Calculated properties

- free-standing (101)-cut membrane of rutile-structured GeO2 (P42/mnm) comprising 6 cationic layers, εxx = εyy = -2%, clean slab: PBEsol on r2SCAN+rVV10 geometries (remark: not checked against measurements) surface energy γ (mean of both faces, relative to the equally strained crystal) 1.54 J m⁻², energy relative to the bulk rutile (P42/mnm) phase without strain 402.4 meV per cation, energy of the equally strained crystal that it was cut from relative to the bulk rutile (P42/mnm) phase without strain 44.8 meV per cation, magnitude of the vacuum-level offset between the two faces 0.00 eV
- Fe (Im-3m, #229), N diffusing interstitially, ferromagnetic state: PBEsol on rescaled RPBE geometries (remark: the same calculation in RPBE missed its lab check on diffusivities) migration energy for three-dimensional diffusion excluding zero-point energy 0.66 eV, migration energy Em for three-dimensional diffusion including RPBE ZPE 0.64 eV
- H_i defect in amorphous In-Ga-Zn oxide, cation ratio In:Ga:Zn = 1:1:4, electron chemical potential at the CBM, ½H2 as the reservoir: HSE06 (relaxed in HSE06) (remark: a learned potential made the glass; not checked against measurements) spread (σ) between samples of the formation energy at the lowest-energy site, charge state +1 0.17 eV, standard deviation across samples of the formation energy at the most stable site in charge state -1 (hydride only for charge -1) 0.23 eV
- Ni (Fm-3m, #225), Li at a substitutional site (LiNi): DFT (PBEsol) (remark: the same calculation in RPBE missed its lab check) isotropic elastic dipole (positive for lattice expansion) -0.3 eV
- clean Mo(110), MoCl5 adsorbed on a full inhibitor layer of pyrrole (bound by pyrrole → C4H4N* + ½ H2; 4.6 per nm²), 1.54 nm² of surface per supercell: transition-state theory on optB88-vdW//r2SCAN+rVV10 (remark: not checked against measurements; each molecule is taken to wait as the bound ion; the adsorbed precursor is ionized, so this holds only at about one per cell; with estimated vibrations) Arrhenius activation energy for molecular desorption (400 °C) 1.94 eV, common logarithm of k_des in s⁻¹ for the molecularly adsorbed species leaving intact at 250 °C -1.9, common logarithm of k_des in s⁻¹ for the molecularly adsorbed species leaving intact at 400 °C 2.3, common logarithm of k_des in s⁻¹ for the molecularly adsorbed species leaving intact at 550 °C 4.9
- amorphous In-Ga-Zn oxide (In:Ga:Zn = 5:1:3), O atom (bonded to 3 In and 1 Zn; 3.74 Å from the defect) at an O vacancy (charge 0; the missing O was bonded to 4 In; nearest metals In at 1.8 Å, In at 2.2 Å, In at 2.3 Å, In at 2.5 Å and In at 3.7 Å): r2SCAN meta-GGA (remark: such values missed their lab check; a learned potential made the glass) C_Q (e²qQ/h) of ¹⁷O 2.48 MHz, electric field gradient asymmetry parameter 0.83
- ZrCl4 adsorbed on the bare (110) facet of W, associative (non-dissociative) adsorption at 0.88 nm⁻²: r2SCAN+rVV10 (remark: this method missed its lab check; partly dissociated, with a bond stretched by over 18%) E_slab+ads − E_slab − E_ads,free -3.44 eV
- InMe3 adsorbed on Si(111), with one Cl on each top Si atom, associative (non-dissociative) adsorption at 0.87 nm⁻²: r2SCAN+rVV10 (remark: at best metastable, as a reacted form is lower in r2SCAN+rVV10) sum of the net atomic Bader charges over the adsorbate 0.02 e, adsorption-induced vacuum level shift 0.07 eV
- amorphous In-Ga-Zn oxide (In:Ga:Zn = 5:1:6), interstitial H (charge 0; as H on metal; nearest metals Zn at 1.7 Å, Zn at 1.8 Å, Ga at 2.9 Å, In at 3.0 Å and Zn at 3.1 Å): LAK on r2SCAN geometries (remark: not checked against measurements; a learned potential made the glass; the structure isn't a minimum in HSE06; this form is never the stable one in HSE06) standard deviation of the full EPR spectrum due to In, Ga and H hyperfine splittings 12.4 mT, standard deviation of the full EPR spectrum due to In, Ga and H hyperfine splittings excluding the largest-contributing nucleus 9.6 mT, spin PR (fraction of the ~160-atom supercell) 0.118
- α-cristobalite SiO2(101) with 4.9 single silanols per nm², F atom (in C2F3O2; bonded to C; one of 3 alike) of the adsorbed product of the step OH* + CF3COOH → O2CCF3* + H2O, coverage 0.61 per nm²: PBEsol ΔSCF on r2SCAN+rVV10 geometries (remark: not checked against measurements; the product may have lower forms) ΔEB(F 1s) relative to C-bonded F in CF3COOH gas -0.52 eV
- Sb_ads on free-standing monolayer penta-PdSe2: HSE06 hybrid DFT preferred charge state when the Fermi level lies at the middle of the band gap 0.00 e, maximum stable defect charge q_max 1 e, lowest accessible stable charge state q -1 e
- free-standing (001) slab of polar orthorhombic (Pca21) HfO2 with 3 cation layers, Ps along c, 1 × (OH⁻ on the + face, H⁺ on the − face) adsorbed per cell of area 26 Å²: r2SCAN+rVV10 (remark: not checked against measurements) mean distance from OH to its 2 neighboring cations at the surface with negative polarization charge 2.17 Å, average QTAIM charge of OH with 2 cation neighbors at the surface with negative polarization charge -0.67 e
- the gas-phase reaction Si(NEt2)4 → Si(NHEt)(NEt2)3 + C2H4: r2SCAN-D4//PBE0-D3(BJ) (remark: not checked against measurements) one-step activation enthalpy at 298 K 279.9 kJ/mol
- a-InGaZnO4 (low density, 4.75 g/cc), 24 Ga atoms, defect-free, melt-quenched sample 3: LAK on r2SCAN geometries (remark: such values missed their lab check; a learned potential made the glass) overall mean magnitude of the ⁷¹Ga NMR quadrupolar coupling C_Q 16.3 MHz, site-averaged magnitude of the ⁷¹Ga NMR quadrupolar coupling C_Q (23 sites with 4 O in the first coordination shell) 16.3 MHz
- third activated complex formed as the OH⁻ ion breaks the Si–N bond of Si(OH)3-NH2 (a cluster mimicking silicon nitride) in aqueous solution, 1 further explicit water, etchant at 1 mol/L, associative path; at this point: H transfer: ωB97M-V/SMD//B3LYP-D4 Wiberg bond index (WBI) for the Si-N bond to the departing group 0.36, charge of the central Si in Knizia's intrinsic atomic orbital scheme 1.83 e, IAO partial charge of the leaving nitrogen atom -0.76 e
- amorphous indium gallium zinc oxide with an atomic ratio of In:Ga:Zn = 2:1:1, O atom (bonded to 2 In, 1 Ga and 1 Zn; 2.90 Å from the defect) at an O vacancy (charge 0; the missing O was bonded to 2 In and 1 Ga; nearest metals Ga at 1.6 Å, In at 1.9 Å, In at 2.6 Å, Zn at 2.7 Å and Zn at 2.9 Å): LAK on r2SCAN geometries (remark: such values missed their lab check; a learned potential made the glass) C_Q (e²qQ/h) of ¹⁷O 3.56 MHz